Simulation summary

TiO2 (space group P42/mnm), rutile-type structure, in shear on (010) along [001], other stresses relaxed by DFT-r2SCAN (remark: past the first instability in r2SCAN) → volume strain ε_V under 3.5% applied shear strain 0.0 %, volume strain ε_V under 7% applied shear strain 0.1 %, volume strain ε_V under 10.5% applied shear strain 0.3 %, volume strain ε_V under 14% applied shear strain 0.5 %, volume strain ε_V under 17.5% applied shear strain 0.7 %, volume strain ε_V under 21% applied shear strain 1.0 %